When a substitutional Rh impurity at the Si site in 4H-SiC (4H polytype, charge -1, spin 1, on the hexagonal site of Si, about Cs symmetry, nucleus: Rh with 4 C at 2.01 to 2.08 Å, part of the defect and with the most spin) is calculated with HSE06 (remark: the ground state is unsure), the Voronoi atomic spin population ρ is 0.924 electrons, the integrated s spin density inside the atomic PAW sphere is 0.002 electrons, the site-projected net spin of p character (PAW sphere) is 0.083 electrons and the d contribution to the site's PAW-sphere spin magnetisation is 0.706 electrons.

We ran r2SCAN on HSE06 geometries on a substitutional Au impurity at the Ga site in zinc-blende GaAs [F-43m] (charge +1, spin 3/2, about C3v symmetry, nucleus: Ga with 4 As at 2.45 to 2.46 Å, 4.03 Å from the atom with the most spin, mean of 6 alike) (remark: the ground state is unsure) and found that its Voronoi atomic spin population ρ is 0.015 electrons.

When W on Ge's site in diamond-cubic Ge [Fd-3m] (at the measured lattice, charge 0, spin 1, about Td symmetry, nucleus: Ge with 4 Ge at 2.45 Å, 4.03 Å from the atom with the most spin, mean of 12 alike) is calculated with r2SCAN on HSE06 geometries, the Voronoi atomic spin population ρ is 0.019 electrons.

When a substitutional Nb impurity at the Hf site adjacent to an interstitial F atom in monoclinic HfO2 (charge -2, spin 1, about C1 symmetry, nucleus: Hf with 7 O at 2.01 to 2.27 Å, 3.37 Å from the atom with the most spin) is calculated with r2SCAN on HSE06 geometries, the Voronoi atomic spin population ρ is 0.008 electrons.

We ran HSE06 on a substitutional S impurity at the Si site in zinc-blende Si0.5Ge0.5 [F-43m] (an ordered alloy, charge +1, spin 1/2, about Td symmetry, nucleus: Si with 4 Ge at 2.39 to 2.41 Å, 2.39 Å from the atom with the most spin, mean of 12 alike) and found that its Voronoi atomic spin population ρ is 0.010 electrons, its site-projected net spin of p character (PAW sphere) is -0.001 electrons and its d contribution to the site's PAW-sphere spin magnetisation is 0.002 electrons.

We ran HSE06 on a substitutional F impurity at the O site adjacent to a substitutional F impurity at the O site in ordered Hf0.5Zr0.5O2 [Pc] (polar orthorhombic phase, Hf and Zr in alternate (001) planes, charge -1, spin 1/2, on the O site with 1 Hf and 2 Zr at a mean 2.11 Å and the O site with 1 Hf and 2 Zr at a mean 2.11 Å, about C1 symmetry, nucleus: F with 1 Hf at 2.19 Å, 2 Zr at 2.20 to 2.34 Å and 1 O at 2.49 Å, part of the defect, 2.2 Å from the atom with the most spin) (remark: this charge is never the stable one) and found that its Voronoi atomic spin population ρ is 0.058 electrons and its site-projected net spin of p character (PAW sphere) is 0.011 electrons.

When Cr on Sn's site in rutile SnO2 [P42/mnm] (charge +1, spin 1/2, about D2h symmetry, nucleus: Sn with 6 O at 2.06 to 2.09 Å, 5.87 Å from the atom with the most spin, mean of 4 alike) is calculated with r2SCAN on HSE06 geometries (remark: the ground state is unsure), the Voronoi atomic spin population ρ is 0.000 electrons.

When a substitutional F impurity at the O site adjacent to a substitutional Ge impurity at the La site in A-La2O3 (charge +1, spin 1/2, on the O site with 6 La at a mean 2.73 Å, about Cs symmetry, nucleus: La with 6 O at 2.33 to 2.69 Å and 1 F at 2.69 Å, 3.97 Å from the atom with the most spin, mean of 2 alike) is calculated with HSE06 (remark: this charge is never the stable one), the Voronoi atomic spin population ρ is 0.005 electrons, the site-projected net spin of p character (PAW sphere) is 0.001 electrons, the d contribution to the site's PAW-sphere spin magnetisation is 0.002 electrons and the f-projected spin magnetization within the atom's PAW sphere is 0.001 electrons.

When a substitutional Hf impurity at the Si site adjacent to a substitutional Hf impurity at the Si site in α-quartz SiO2 [P3_221] (charge +1, spin 1/2, about C1 symmetry, nucleus: Hf with 6 O at 1.90 to 2.84 Å, part of the defect, 2.14 Å from the atom with the most spin) is calculated with PBEsol on HSE06 geometries, the Voronoi atomic spin population ρ is -0.016 electrons.

When a substitutional Hg impurity at the Si site in β-Si3N4 [P6_3/m] (charge 0, spin 1, about Cs symmetry, nucleus: Hg with 4 N at 2.04 to 2.16 Å, part of the defect, 2.16 Å from the atom with the most spin) is calculated with HSE06, the Voronoi atomic spin population ρ is 0.119 electrons, the integrated s spin density inside the atomic PAW sphere is -0.015 electrons, the site-projected net spin of p character (PAW sphere) is 0.015 electrons and the d contribution to the site's PAW-sphere spin magnetisation is 0.115 electrons.

We ran HSE06 on a substitutional Al impurity at the Ti site adjacent to an interstitial H atom in tetragonal TiSrO3 (charge +1, spin 1/2, about C1 symmetry, nucleus: Sr with 1 H at 2.44 Å and 11 O at 2.54 to 2.87 Å, 2.85 Å from the atom with the most spin) (remark: some of the distortion may be the host's own) and found that its Voronoi atomic spin population ρ is -0.005 electrons, its integrated s spin density inside the atomic PAW sphere is -0.003 electrons, its site-projected net spin of p character (PAW sphere) is -0.001 electrons and its d contribution to the site's PAW-sphere spin magnetisation is -0.003 electrons.

When Au on Ga's site in wurtzite GaN [P63mc] (charge 0, spin 1, about Cs symmetry, nucleus: Au with 4 N at 2.12 to 2.20 Å, part of the defect and with the most spin) is calculated with PBEsol on HSE06 geometries (remark: the ground state is unsure), the Voronoi atomic spin population ρ is 0.592 electrons.

When a substitutional Ca impurity at the Y site adjacent to a substitutional Hf impurity at the Y site in cubic Y2O3 (charge +1, spin 1/2, on the Y site with 6 O at a mean 2.28 Å and the Y site with 6 O at a mean 2.28 Å, about C1 symmetry, nucleus: Y with 6 O at 2.17 to 2.53 Å, 2.53 Å from the atom with the most spin) is calculated with DD-PBE0 on HSE06 geometries, the Voronoi atomic spin population ρ is -0.001 electrons.

When a substitutional Au dopant adjacent to an interstitial Mn atom in Si-I (charge 0, spin 2, about Cs symmetry, nucleus: Si with 3 Si at 2.33 to 2.38 Å, 1 Au at 2.47 Å and 1 Mn at 2.73 Å, 2.73 Å from the atom with the most spin, mean of 2 alike) is calculated with HSE06 (remark: sensitive to the k-mesh), the Voronoi atomic spin population ρ is -0.124 electrons, the integrated s spin density inside the atomic PAW sphere is -0.009 electrons, the site-projected net spin of p character (PAW sphere) is -0.052 electrons and the d contribution to the site's PAW-sphere spin magnetisation is 0.002 electrons.

We ran r2SCAN on HSE06 geometries on a substitutional Li dopant in cubic C [Fd-3m] (charge +1, spin 1, about C3v symmetry, nucleus: C with 4 C at 1.52 to 1.56 Å and 1 Li at 2.06 Å, 1.52 Å from the atom with the most spin, mean of 3 alike) (remark: may be spin-contaminated) and found that its Voronoi atomic spin population ρ is 0.004 electrons.

When Cr on Ti's site in rutile TiO2 [P42/mnm] (charge -1, spin 3/2, about D2h symmetry, nucleus: Cr with 6 O at 1.98 to 2.00 Å, part of the defect and with the most spin) is calculated with PBEsol on HSE06 geometries, the Voronoi atomic spin population ρ is 2.631 electrons.

When an interstitial Ni atom in sapphire (Al2O3) (charge +2, spin 1, about S6 symmetry, nucleus: Al with 6 O at 1.81 to 2.08 Å, 2.83 Å from the atom with the most spin, mean of 6 alike) is calculated with PBEsol on HSE06 geometries, the Voronoi atomic spin population ρ is -0.001 electrons.

We ran r2SCAN on HSE06 geometries on Y on Zr's site in ZrSiO4 [I41/amd] (charge +1, spin 1, about C1 symmetry, nucleus: O with 1 Si at 1.66 Å and 2 Zr at 2.22 to 2.29 Å, 6.87 Å from the atom with the most spin) and found that its Voronoi atomic spin population ρ is 0.318 electrons.

When a P-on-In antisite in cubic InP [F-43m] (charge +1, spin 1/2, about C3v symmetry, nucleus: In with 4 P at 2.55 to 2.57 Å, 2.57 Å from the atom with the most spin, mean of 3 alike) is calculated with DD-PBE0 on HSE06 geometries (remark: its structure isn't quite that of the measured centre), the Voronoi atomic spin population ρ is 0.018 electrons.

When a substitutional Al impurity at the B site adjacent to a substitutional C impurity at the B site in h-BN [P6_3/mmc] (at the measured lattice, charge 0, spin 1/2, about C1 symmetry, nucleus: C with 3 N at 1.37 to 1.43 Å, part of the defect and with the most spin) is calculated with r2SCAN on HSE06 geometries, the Voronoi atomic spin population ρ is 0.538 electrons.

We ran r2SCAN on HSE06 geometries on a substitutional Hf impurity at the Al site adjacent to a substitutional Y impurity at the Al site in wurtzite AlN [P6_3mc] (charge -1, spin 1, about Cs symmetry, nucleus: Hf with 5 N at 2.08 to 2.85 Å, part of the defect and with the most spin) and found that its Voronoi atomic spin population ρ is 0.635 electrons.

When N on P's site next to a vacancy of Ga in zinc-blende GaP [F-43m] (charge -1, spin 1, about C3v symmetry, nucleus: Ga with 4 P at 2.36 to 2.39 Å, 2.36 Å from the atom with the most spin, mean of 6 alike) is calculated with HSE06, the Voronoi atomic spin population ρ is 0.019 electrons, the integrated s spin density inside the atomic PAW sphere is -0.001 electrons, the site-projected net spin of p character (PAW sphere) is 0.009 electrons and the d contribution to the site's PAW-sphere spin magnetisation is 0.009 electrons.

We ran r2SCAN on HSE06 geometries on a substitutional F impurity at the O site adjacent to a substitutional Ti impurity at the Zr site in monoclinic ZrO2 [P2_1/c] (charge -1, spin 1, on the O site with 3 Zr at a mean 2.09 Å, about C1 symmetry, nucleus: Ti with 6 O at 2.14 to 2.29 Å and 1 F at 2.20 Å, part of the defect and with the most spin) and found that its Voronoi atomic spin population ρ is 1.482 electrons.

When a substitutional Rh impurity at the Zn site in B4 ZnO (charge 0, spin 3/2, about C3v symmetry, nucleus: Rh with 4 O at 2.11 to 2.14 Å, part of the defect and with the most spin) is calculated with PBEsol on HSE06 geometries, the Voronoi atomic spin population ρ is 2.128 electrons.